Simulation summary

Within r2SCAN meta-GGA, tetragonal Hf2VMoGa2 (space group P-4m2, #115) is found to have a volume of 17.0 Å³/atom.

tetragonal SrMgAl3 (space group I-4m2, #119) was studied in HSE06 hybrid DFT, where its calculated band gap equals 0.00 eV.